Simulation summary

Zr3Ge3N8 in R3, +2% biaxial strain parallel to (0001), zero out-of-plane strain by r2SCAN meta-GGA (remark: doubtful) -> mean electron effective mass 1.49 electron masses
montroydite (HgO) in Pnma, +0.75% [001]/[100] shear strain by PBE+D3(BJ) (remark: doubtful) -> mean electron effective mass 1.25 electron masses
BaSrHfPbO6 in F-43m, fixed BaSrHfTiO6 cell by SCAN -> mean electron effective mass 0.39 electron masses
AgHgAsS3 in Cc by DFT (PBEsol) -> mean electron effective mass 0.65 electron masses